DFT results

* Rh1 Zn1, (110) slab, ≈10 Å thick, Rh → Ag substitution at the outermost Rh sites: r²SCAN N(E) within ~0.2 eV of EF 0.410 states/eV per atom